First-principles data

Task: estimate the r2SCAN+SOC result for orthorhombic Al6NbTi5(001) (Immm) (slab thickness = 17.8 Å).
Answer: computed bandgap 0.00 eV

Q: What does WC give for a nanosheet of VNb3Te8 (remark: not the ground state)?
A: The average DOS within approximately ±0.4 eV of the Fermi level is 0.582 states/eV per atom, the spin polarisation of the electronic states near the Fermi level is 3.37 % and the highest spin moment of any atom is 1.606 μB.

Q: What does rVV10 give for Pt substituting for Au in Sc4AuCu2Ga (R-3m) (1 in 4)?
A: The average DOS within approximately ±0.4 eV of the Fermi level is 0.791 states/eV per atom.

Task: estimate the HISS+SOC result for tetragonal Au2MgCa(110) (P4/mmm) (slab thickness = 7.2 Å) (remark: doubtful: it includes the strain energy of another functional's geometry).
Answer: surface energy 0.71 J/m²

Task: estimate the PET-OMat-S (machine-learned potential) result for Zr6FeGaSn (P-6).
Answer: compression modulus 102 GPa

Task: estimate the rev-vdW-DF2 result for a neutral Ta-site vacancy (V_Ta) in triclinic TaHfTiSe6 (P1) (36-atom cell, chemical potentials of the pure elements) (remark: doubtful: it includes the strain energy of another functional's geometry).
Answer: formation enthalpy 3.38 eV

Q: What does HSE give for Cl on the S site (Cl_S) (3-fold site) in rhombohedral Cr6LaS8 (R-3) (1/16 substitution)?
A: The average DOS within approximately ±0.4 eV of the Fermi level is 0.263 states/eV per atom.

Task: estimate the GGA-PBEsol result for tetragonal Ni4CoFe5 (P4/mmm).
Answer: compression modulus 207 GPa

Q: What does r2SCAN+SOC give for Hf on the Ta site (Hf_Ta) in cubic W7Ta (Pm-3) (1/8 substitution)?
A: The ΔE_sub is 0.87 eV.

Q: What does rVV10 give for Te substituting for S (next to 2 Sn and 1 Ta) in TaSn3S4Se4 (P2/m) (1 in 8)?
A: The average DOS within approximately ±0.4 eV of the Fermi level is 0.227 states/eV per atom.

Task: estimate the HSE result for orthorhombic PtNa2S2(010) (Immm) (slab thickness = 13.2 Å) (remark: doubtful: it includes the strain energy of another functional's geometry).
Answer: surface energy 0.39 J/m²

Task: estimate the HSE result for the (10-10) surface of CaTaN2 (R-3m) (4.5 Å film) (remark: doubtful: it includes the strain energy of another functional's geometry).
Answer: surface energy 2.58 J/m²

Q: What does HSE06+D3 give for monoclinic BiSb3SeTe5 (Pm)?
A: The computed bandgap is 0.41 eV.

Q: What does vdW-DF2 give for a neutral Mg vacancy (site 1 of 3) in Mg3Cd2Zn3O8 (P3m1) (48-atom cell, from the pure elements) (remark: doubtful: it includes the strain energy of another functional's geometry)?
A: The formation enthalpy is 8.31 eV.

Q: What does PBEsol+DMFT give for rhombohedral BaB2VO6 (R-3)?
A: The maximum PM-phase persistent d-shell moment is 0.987 μB and the largest instantaneous d-shell magnetic moment is 1.524 μB.

Task: estimate the GGA-PBEsol result for Ag on the Pb site (Ag_Pb) in rhombohedral PbHfO3 (lead hafnate) (R3c) (1/6 substitution).
Answer: ΔE_sub 3.31 eV